| crystal | space group | method | theoretical band gap [eV] |
|---|---|---|---|
| CsCoCl$_3$ | Pm$\bar{3}$m | r2SCAN+U+rVV10 | 3.2 |
| RbNi$_4$O$_8$ | P2$_1$/m | r2SCAN+rVV10 | 0.2 |
| LuCu$_3$BeS$_4$ | Pc | HSE06 | 2.5 |
| NaLi2AsO4 | Pmn21 | HSE06 | 6.2 |
| Ag7V2O2Br9 | Immm | r2SCAN+U+rVV10 | 0.0 |
| NaCuNiF6 | P42nm | r2SCAN+U | 1.3 |
| Ag1 Cs2 Nb1 Se4 | Fddd | HSE06 | 2.4 |
| Tl$_2$TeCl$_6$ | Fm$\bar{3}$m | HSE06 | 3.1 |